Computed values

formula	symmetry	theory	net magnetic moment μ [μB per atom]
calcium manganese oxide Ca₂MnO₃	C2/m	r2SCAN+U	0.0